Simulation summary

Q: What does r²SCAN+SOC give for the point defect V_Cu⁰ (site 4 of 4) in Mg3YCu8 in Cm, monoclinic (36 atoms/cell)?
A: The density of states within about 0.4 eV of the Fermi level is 0.441 states/eV per atom.

Q: What does GGA-PBEsol give for the point defect Sn_Zn (site 3 of 4) in Mg3RhZn8 in R3m, rhombohedral (12.5% Sn-doped) (remark: doubtful)?
A: The density of states within about 0.4 eV of the Fermi level is 0.304 states/eV per atom.

Task: estimate the HSE06 hybrid DFT result for the point defect Mo_Hf in Sc4Hf3TaN8 in R-3m, rhombohedral (site fraction 1/6).
Answer: density of states within about 0.4 eV of the Fermi level 0.207 states/eV per atom

Task: estimate the rMS-RPBEl result for Y7RuI12 in R-3.
Answer: density of states within about 0.4 eV of the Fermi level 0.436 states/eV per atom, spin polarisation near the Fermi level -17.05 % and largest spin moment on one atom 0.095 μB

Task: estimate the rev-vdW-DF2 result for the point defect Cd_Zn in Ba3Mg2Zn in P4/mmm, tetragonal (site fraction 1/4).
Answer: density of states within about 0.4 eV of the Fermi level 0.940 states/eV per atom

Task: estimate the BEEF-vdW result for the point defect He_i⁰ in Ti2Pd3Ag in P4/mmm, tetragonal (24 atoms/cell).
Answer: density of states within about 0.4 eV of the Fermi level 0.950 states/eV per atom

Task: estimate the HISS result for the point defect Ta_Zr (15-fold site) in MgZr3N in Cmcm, orthorhombic (site fraction 1/18).
Answer: density of states within about 0.4 eV of the Fermi level 0.428 states/eV per atom

Q: What does GGA-PBEsol give for the point defect Si_C (site 8 of 8) in Ta5Ti3C8 in R3m, rhombohedral (12.5% Si-doped)?
A: The density of states within about 0.4 eV of the Fermi level is 0.363 states/eV per atom.

Q: What does r2SCAN meta-GGA give for Pd2Au3In in Fddd, orthorhombic?
A: The density of states within about 0.4 eV of the Fermi level is 0.310 states/eV per atom.

Task: estimate the HSE06 hybrid DFT result for the point defect Mo_Ti (8-fold site) in Ti5CuSb3 in P63/mcm, hexagonal (site fraction 1/20).
Answer: density of states within about 0.4 eV of the Fermi level 0.457 states/eV per atom

Q: What does GGA-PBEsol give for the point defect Fe_Nb in Nb3S4 in P63/m, hexagonal (site fraction 1/12)?
A: The density of states within about 0.4 eV of the Fermi level is 0.405 states/eV per atom, the spin polarisation near the Fermi level is 0.30 %, the net spin moment of the cell is 2.085 μB and the largest spin moment on one atom is 2.272 μB.

Q: What does HSE12s give for a neutral Zn vacancy in Mg6ZnAl in P-6m2 (48-atom cell)?
A: The density of states within about 0.4 eV of the Fermi level is 0.331 states/eV per atom.